{"formula": "spinel CoNi2S4", "sg": "Fd-3m", "case": "+1.2% isotropic strain within the (001) plane", "xc": "DFT-PBEsol", "density of states within about 0.4 eV of the Fermi level [states/eV per atom]": 0.527, "energy relative to the unstrained cell [meV/atom]": 3.346, "mean in-plane stress, positive in tension [GPa]": 2.984}
{"formula": "Au7Bi3In3Sn2", "sg": "P3m1", "case": "-1% isotropic strain within the (0001) plane", "xc": "DFT-PBE", "density of states within about 0.4 eV of the Fermi level [states/eV per atom]": 0.428, "energy relative to the unstrained cell [meV/atom]": 0.651, "mean in-plane stress, positive in tension [GPa]": -0.178}
{"formula": "As2Fe2LiZn", "sg": "Pmma", "case": "+2% isotropic strain within the (001) plane", "xc": "DFT-PBEsol", "density of states within about 0.4 eV of the Fermi level [states/eV per atom]": 0.551, "energy relative to the unstrained cell [meV/atom]": 5.797, "mean in-plane stress, positive in tension [GPa]": 3.655}
{"formula": "AsNO2Sr", "sg": "I4/mcm", "case": "same cell size and shape as SrSbNO2", "xc": "DFT-PBEsol", "remark": "doubtful", "density of states within about 0.4 eV of the Fermi level [states/eV per atom]": 0.419}
{"formula": "CoNi3Si2", "sg": "P2_1/m", "case": "+3.6% isotropic strain within the (001) plane", "xc": "DFT (LDA)", "density of states within about 0.4 eV of the Fermi level [states/eV per atom]": 0.532, "energy relative to the unstrained cell [meV/atom]": 28.00, "mean in-plane stress, positive in tension [GPa]": 11.27}
{"formula": "WRuS4", "sg": "P21/c", "case": "at 5 GPa", "xc": "DFT-r2SCAN", "density of states within about 0.4 eV of the Fermi level [states/eV per atom]": 0.566}
{"formula": "o-B3Ni4", "case": "+1.6% isotropic strain within the (010) plane", "xc": "DFT-PBEsol", "density of states within about 0.4 eV of the Fermi level [states/eV per atom]": 0.333, "energy relative to the unstrained cell [meV/atom]": 4.160, "mean in-plane stress, positive in tension [GPa]": 5.205}
{"formula": "Ru5Si3", "sg": "Pbam", "xc": "TPSS", "remark": "doubtful: the average over energy may be far from the value at the Fermi level itself, and can even change the other way", "density of states within about 0.4 eV of the Fermi level [states/eV per atom]": 0.700}
{"formula": "Lu2Ru3Fe3Si4", "sg": "P2/m", "case": "on the lattice of La2Ru3Fe3Si4", "xc": "DFT-PBEsol", "density of states within about 0.4 eV of the Fermi level [states/eV per atom]": 0.805, "spin polarisation near the Fermi level [%]": -39.22, "largest spin moment on one atom [μB]": 1.559}
{"formula": "Al8Co3Ni4Rh", "sg": "P4/mmm", "case": "ε = +2.4% along [001], all other strain components zero", "xc": "DFT (LDA)", "density of states within about 0.4 eV of the Fermi level [states/eV per atom]": 0.505, "energy relative to the unstrained cell [meV/atom]": 4.441, "uniaxial stress, positive in tension [GPa]": 5.151}
{"formula": "hexagonal Mg2Ni", "sg": "P6222", "case": "at 15 GPa", "xc": "DFT-r2SCAN", "density of states within about 0.4 eV of the Fermi level [states/eV per atom]": 0.409}
{"formula": "C5Si9", "sg": "R3m", "xc": "DFT-PBE", "density of states within about 0.4 eV of the Fermi level [states/eV per atom]": 0.226}
{"formula": "CIn2Pt10S", "sg": "Pmmm", "case": "at a pressure of 1.5 GPa", "xc": "DFT-PBE", "density of states within about 0.4 eV of the Fermi level [states/eV per atom]": 0.389}
{"formula": "C2Ge5Pb", "sg": "P3m1", "case": "at a pressure of 0.5 GPa", "xc": "GFN1-xTB (tight binding)", "density of states within about 0.4 eV of the Fermi level [states/eV per atom]": 0.176}
{"formula": "Fe2Mn2Ni11Pd", "sg": "Amm2", "xc": "DFT-PBEsol", "density of states within about 0.4 eV of the Fermi level [states/eV per atom]": 0.844, "spin polarisation near the Fermi level [%]": -22.02, "largest spin moment on one atom [μB]": 3.286}
{"formula": "Li3Ni3O8V", "sg": "R-3m", "xc": "DFT-PBE", "density of states within about 0.4 eV of the Fermi level [states/eV per atom]": 0.403, "spin polarisation near the Fermi level [%]": 86.05, "largest spin moment on one atom [μB]": 0.967}
{"formula": "Al2B4N5P", "sg": "P3m1", "xc": "DFT (LDA)", "remark": "doubtful: the k-mesh, or the interpolation on it, may be too coarse", "density of states within about 0.4 eV of the Fermi level [states/eV per atom]": 0.167}
{"formula": "CoMnNi2", "sg": "Pmm2", "xc": "DFT-PBEsol", "density of states within about 0.4 eV of the Fermi level [states/eV per atom]": 1.289, "spin polarisation near the Fermi level [%]": 21.28, "largest spin moment on one atom [μB]": 2.868}
{"formula": "InSn2", "sg": "P2", "xc": "DFT-PBEsol", "remark": "doubtful", "density of states within about 0.4 eV of the Fermi level [states/eV per atom]": 0.522}
{"formula": "ordered Zr0.5Ti0.5VCo2Si2", "sg": "Pm", "case": "+2% isotropic strain within the (001) plane", "xc": "DFT-r2SCAN", "density of states within about 0.4 eV of the Fermi level [states/eV per atom]": 0.726, "energy relative to the unstrained cell [meV/atom]": 10.92, "mean in-plane stress, positive in tension [GPa]": 6.630}
{"formula": "IPPd2Sb2", "sg": "P2_1", "case": "same cell size and shape as Pd2PSb2Br", "xc": "DFT-r2SCAN", "density of states within about 0.4 eV of the Fermi level [states/eV per atom]": 0.361}
{"formula": "MnS2", "sg": "Pa-3", "case": "spin polarization neglected", "xc": "DFT-r2SCAN", "remark": "doubtful: the average over energy may be far from the value at the Fermi level itself, and can even change the other way", "density of states within about 0.4 eV of the Fermi level [states/eV per atom]": 1.369}
{"formula": "Sn2V", "sg": "Fddd", "case": "-0.8% [010] uniaxial strain", "xc": "DFT-PBEsol", "density of states within about 0.4 eV of the Fermi level [states/eV per atom]": 0.684, "energy relative to the unstrained cell [meV/atom]": 0.591, "uniaxial stress, positive in tension [GPa]": -1.263}
{"formula": "Hf3VO8", "sg": "Pmm2", "xc": "SCAN", "remark": "doubtful", "density of states within about 0.4 eV of the Fermi level [states/eV per atom]": 0.102, "spin polarisation near the Fermi level [%]": 99.97}